Simulation summary

At the r²SCAN level, an O atom (bonded to 1 In and 3 Zn; 2.81 Å from the defect) at interstitial H (charge -1; as a hydroxyl; nearest metals In at 2.6 Å, Zn at 2.7 Å, In at 2.7 Å, Zn at 2.9 Å and Zn at 2.9 Å) in indium zinc oxide (amorphous, 1 In per 3 Zn) (remark: not checked against measurements; a learned potential made the glass; it may ionize in a larger cell; metals trap two of the electrons, and in HSE06 such forms are almost never as stable as charge +1; includes a lasting rearrangement of the glass; without the cell's charged background, about 0.2 eV higher per unit of positive charge; with the core hole its sign may differ) shows a ΔE_B(O 1s, initial state) with respect to the pristine-film O average of -0.46 eV and an initial-state chemical shift of the O 1s XPS binding energy from the same atom's defect-free value of -0.07 eV.
According to r2SCAN+rVV10, GaN(0001) with three F for every four top Ga atoms and adsorbed NH2 (adsorbed as the whole molecule, 0.95 per square nanometre) (remark: not checked against measurements; the slab has an unscreened polarization field; a bond of the surface opens) has an E_slab+ads − E_slab − E_ads,free of -2.10 eV.
According to DLPNO-CCSD(T)/CBS//B3LYP-D4 plus ωB97M-V/SMD solvation, the aqueous cleavage of the Si-Si bond of Si(OH)3-SiH2BH3⁻ (a cluster model of boron-doped silicon) by water (associative mechanism, in pure water, 3 extra water molecules treated explicitly) (remark: this method missed its lab check) has a ΔG‡ at 25 °C (maximum rise in G from the reactants or any prior minimum) of 169.5 kJ mol⁻¹ and a log10(k_Eyring/s⁻¹) per bond at 25 °C in pure water of -16.9.
At the r²SCAN level, an In atom (bonded to 4 O; to 5 O without the defect; 3.27 Å from the defect) at an O vacancy holding two H (charge +2; as one H on metal and a hydroxyl; the missing O was bonded to 2 In and 1 Ga; nearest metals In at 2.0 Å, In at 2.1 Å, Ga at 2.8 Å, Ga at 3.0 Å and Ga at 3.4 Å) in amorphous In-Ga-Zn oxide (In:Ga:Zn = 3:2:1) (remark: not checked against measurements; a learned potential made the glass; without the cell's charged background, about 0.2 eV higher per unit of positive charge; with the core hole its sign may differ) shows a ΔE_B(In 1s, initial state) with respect to the pristine-film In average of 0.43 eV and an initial-state chemical shift of the In 1s XPS binding energy from the same atom's defect-free value of 0.25 eV.
According to HSE, Al on Ge's site in Ge4Se3S (P-1) (an ordered alloy, on the 2i site with 1 S + 2 Se neighbours at a mean 2.53 Å, with the pure elements as reservoirs) (remark: not checked against measurements) has an energetically most favorable charge state, Fermi level halfway between VBM and CBM of 0.00 e.
According to r2SCAN+rVV10, a 4-atom Ru cluster on the bare m-WO3(001) surface (lowest-energy isomer identified, without surface reaction) (remark: this method missed its lab check; an atom lies within the surface; the flat form isn't level) has a detachment energy of one atom to an isolated adatom of 1.79 eV.
At the HSE06 ΔSCF on r2SCAN+rVV10 geometries level, an Al atom (in CH3AlCl; bonded to C and Cl, and to 2 Cl of the surface) of reacted AlMe2Cl (split into CH3AlCl2 (with Cl from the slab, on Cl) and CH3 (on Si)) on (101) face of alpha-cristobalite (SiO2) bearing 4.9 chlorine atoms per square nanometer (θ = 0.61 nm⁻²) (remark: not checked against measurements; other products may be lower) shows a ΔBE(Al 2p3/2) vs. Al bonded to 2 C and Cl in AlMe2Cl(g) of -0.20 eV.
At the HSE level, a Be(Al) center in wurtzite AlN (P63mc, #186) (charge 0, spin 1/2, about C3v symmetry, nucleus: Al with 4 N at 1.88 to 1.91 Å, 3.75 Å from the atom with the most spin, mean of 6 alike) (remark: the isotropic part lacks core polarization) shows a smallest-magnitude principal component of A(²⁷Al) of -0.16 MHz, a principal ²⁷Al hyperfine coupling of second-largest magnitude of -1.19 MHz and a principal ²⁷Al hyperfine coupling of largest magnitude of -1.20 MHz.
According to ωB97M-V/SMD//B3LYP-D4, the SiON wet-etch step in which H2PO4⁻ cleaves the Si-N bond of the model cluster Si(OSiH3)(NH2)2-NHSiH3 in water (1 M etchant, 3 more waters treated explicitly, associative channel) (remark: this method missed its lab check) has an electronic energy of the exit-channel complex relative to the separated-reactant asymptote of -79.6 kJ mol⁻¹.
According to HSE, a Ti(Sb) center in BiSbTe3 (P2/m, #10) (ordered alloy) (remark: an unsure finite-size correction; spin-orbit coupling matters here, and is left out; less sure for a partly filled d or f shell; a charge may not be stable; this method missed its lab check) has a (+1/0) defect level above the top of the valence band of 0.07 eV and a (+1/0) defect level below the bottom of the conduction band of 0.57 eV.
At the r2SCAN ΔSCF on HSE06+D3(BJ) geometries level, an S atom (bonded to 3 Mo at 2.36 to 2.37 Å; 3.2 Å from the defect's centre; 1.5 Å into the monolayer MoS2 from the other interface) at an S vacancy (charge -1; spin moment 1 μB; 1.6 Å into the monolayer MoS2 from the interface) in a stack of a-Al2O3 on monolayer MoS2 (remark: atoms' shifts narrowly missed their lab check; one small model of the interface; the mean of any spin-split line) shows an E_B(S 2p, with defect) − E_B(S 2p, same atom without defect) of -0.55 eV.
According to r2SCAN-D4//ωB97X-D3(BJ), the gas-phase protolysis Pt(CH3)(NH2)2Cp + NH3 → Pt(NH2)3Cp + CH4 (remark: the same calculation in ωB97M-V missed its lab check on transition metals' reaction enthalpies; a ground state's spin is unsure) has a heat of reaction ΔH at 298 K of 25.9 kJ mol⁻¹.
At the RPBE//rev-vdW-DF2 level, the reaction CH3CH2I* → CH3CHI* + H* on Ir(111) precovered with 1.9 (Cp) per nm² (1.61 nm² cell) (remark: not checked against measurements; the layer has a lower arrangement that the search missed) shows a reaction energy relative to isolated adsorbed species, without coadsorbate interactions of 0.44 eV.
At the dielectric-dependent r2SCAN hybrid on r2SCAN geometries level, substitutional Ga on the As site at the As core of the undissociated 60° dislocation in GaAs (F-43m, #216) (Burgers vector 1/2⟨110⟩, line along ⟨110⟩, glide plane (111), core structure: glide set, with a 5/7 ring and a single period, one defect per 16.0 Å of line) (remark: the same calculation in r2SCAN missed its lab check in Si) shows an E_b to the dislocation (E_b > 0 attractive), E_F at midgap, q_core = 0, q_bulk = -1 of 2.06 eV.
According to DD-RSH-CAM, an Ag(i) center in wurtzite BeO (P63mc, #186) (remark: a lower state may be missing; the guest may have taken a host atom's site; the carriers may be the host's own; a further charge may be stable; this method missed its lab check) has a lowest charge state that is stable of -1 e.
At the rev-vdW-DF2 level, a 4-atom Pd cluster on the bare, p(2×2)-reconstructed Si(100) surface with buckled dimers (lowest-energy isomer identified, without surface reaction) (remark: the same calculation in r2SCAN+rVV10 missed its lab check; rests on an intact structure that is metastable against reacting with the surface; the flat form isn't level) shows an E/atom above the bulk metal of -0.07 eV, an E_bind per atom, free-atom reference (positive = stable) of 4.09 eV and an E_frag (2 + 2 atoms, fragments adsorbed) of 0.65 eV.
According to r2SCAN on r2SCAN+rVV10 geometries, a surface Hf atom (bonded to 6 O and H; 1.4 Å below the adsorbate-free surface's top heavy atom) beside intact adsorbed SiHMe3 on clean monoclinic HfO2(-111) surface (θ = 0.76 nm⁻²) has a Bader atomic charge q(Hf) in the electronic ground state of 2.60 e and a Bader charge on Hf in the core-hole state, including the charge of the hole of 2.73 e.
At the LAK on r2SCAN geometries level, an In atom (bonded to 5 O; 3.46 Å from the defect) at an O vacancy holding two H (charge 0; as two H on metals; the missing O was bonded to 1 In and 3 Zn; nearest metals Zn at 1.8 Å, In at 1.9 Å, Zn at 2.0 Å, Zn at 3.2 Å and Zn at 3.2 Å) in low-density a-InGaZnO4 (ρ = 4.75 g/cm³) (remark: such values missed their lab check, which had only other elements; a learned potential made the glass; includes a lasting rearrangement of the glass) shows a quadrupole coupling constant C_Q of ¹¹⁵In of 235 MHz.
At the G0W0@ωB97X-D3(BJ)//ωB97X-D3(BJ) level, gaseous SeCl(SMe) (name: chloro(methanethiolato)selenium) (remark: not checked against measurements) shows a binding energy of occupied level 10, counted from the highest, with levels of like energy grouped of 22.5 eV, a binding energy of occupied level 11, counted from the highest, with levels of like energy grouped of 24.8 eV and a binding energy of occupied level 12, counted from the highest, with levels of like energy grouped of 26.0 eV.
At the HSE06 on r2SCAN geometries level, a Zn atom (bonded to 3 O and 1 H; to 4 O without the defect; 1.73 Å from the defect) at an O vacancy holding one H (charge -1; as H on metal; the missing O was bonded to 2 Ga and 1 Zn; nearest metals Ga at 1.2 Å, Ga at 1.7 Å, Zn at 2.7 Å, Ga at 3.5 Å and Zn at 3.6 Å) in gallium zinc oxide (amorphous, 1 Ga per 1 Zn) (remark: such values missed their lab check; a learned potential made the glass; metals trap two of the electrons) shows a ⁶⁷Zn quadrupole coupling C_Q (eQV_zz/h) of 20.3 MHz.
At the binary-encounter-Bethe (BEB) theory on G0W0 levels//ωB97X-D3(BJ) level, gaseous Ge2H4 (name: digermene) (remark: not checked against measurements) shows an electron energy E_max at peak ionization cross section of 51 eV.
At the r²SCAN level, antipolar orthorhombic (Pbca) Hf0.5Zr0.5O2 with Y on 12.5% of the cation sites and compensating vacancies on 3.12% of the O sites (clamped to the polar phase's (111) plane at +2% biaxial strain, in its own lowest orientation, one quasi-random Hf14Zr14Y4O62 cell) (remark: not checked against measurements; the polar phase is strongly distorted) shows a relative energy with respect to the ferroelectric Pca2_1 film of -7.8 meV per formula unit.
According to GGA-PBEsol, the band of the symmetric Si-C stretch of CH3 bonded to Si (one mode per cell) at the reacting site after the step S-H* + SiMe3(NMe2) → S-SiMe3* + HNMe2 on SH/H-terminated Ge(100)-(2×1) (one of each per dimer, all SH on the same side of the dimer row) (supercell cross-section 1.3 nm²) (remark: not checked against measurements; the product may have lower forms) has an IR band intensity per simulation cell (electric field along the surface normal) of 8.5 km/mol.
At the harmonic transition-state theory on rev-vdW-DF2 level, the reaction Ni(acac)2* → Ni(acac)* + acac* on Ni/Si-terminated NiSi(111) precovered with 3.9 CH3 per nm² (1.54 nm² cell, acac: acetylacetonate) (remark: this method missed its lab check on clean surfaces' barriers; the path may rise further; a lower path may have been missed; any barrier to entering the layer is left out; only an estimate, as no saddle converged; may be too fast, as any rise to the separated fragments isn't counted; DFT didn't follow the whole path) shows a log10(reaction probability per collision from the gas) at 300 °C, site blocking by the layer ignored of 0.0.